DFT results

CH3CH2OH(a) → CH3CH2O(a) + H(a) on Ru(0001) precovered with 0.6 p-cymene/nm², 1.59 nm² cell, cymene: p-cymene by RPBE//rev-vdW-DF2 (remark: the clean surface's cell may differ in width) -> change in apparent activation energy relative to the clean surface, both measured from the gas phase -0.01 eV
chd* → cyclo[CH2CHCHCHCHCH]* + H* on Rh(111) with 9.9 F nm⁻² preadsorbed, 1.01 nm² cell, chd: 1,3-cyclohexadiene by RPBE//rev-vdW-DF2 (remark: the clean surface's value is doubtful) -> change in apparent activation energy relative to the clean surface, both measured from the gas phase 0.15 eV
the reaction HCHO* → HCO* + H* on Ir(111) precovered with 1.9 (Cp) per nm², 1.61 nm² cell by RPBE//rev-vdW-DF2 (remark: the layer has a lower arrangement that the search missed; the saddle is mainly another motion than the bond's breaking; the clean surface's cell may differ in width; the clean surface's value is doubtful) -> change in apparent activation energy relative to the clean surface, both measured from the gas phase 0.07 eV